First-principles data

With OFR2, we obtain for substitutional Sn on the In site (SnIn) in Ca2InZn2 [P4/mbm, #127] (1-in-6 replacement) an average DOS within approximately ±0.4 eV of the Fermi level of 0.580 states/eV per atom.
With GGA-PBEsol, we obtain for BGaMo2 [P6_3/mmc, #194] an average DOS within approximately ±0.4 eV of the Fermi level of 0.506 states/eV per atom.
With GGA-PBEsol, we obtain for a neutral Ag vacancy defect (VAg) in AgIn4Ni [P4/mmm, #123] (24-atom supercell) an average DOS within approximately ±0.4 eV of the Fermi level of 0.441 states/eV per atom.
Calculations on substitutional Ga on the Sn site (GaSn) (site 2 of 2) in MgSn3 [I4/mmm, #139] (1-in-24 replacement) with AM05 yield an average DOS within approximately ±0.4 eV of the Fermi level of 0.487 states/eV per atom.